{"formula": "VO2(M1)", "sg": "P21/c", "xc": "r2SCAN+U", "formation energy of a surface O vacancy [eV]": 2.87}
{"formula": "Tb2CdTe4", "sg": "Fd-3m", "case": "(100) surface", "xc": "r2SCAN+rVV10", "remark": "may be polar", "surface energy [J m⁻²]": 0.59}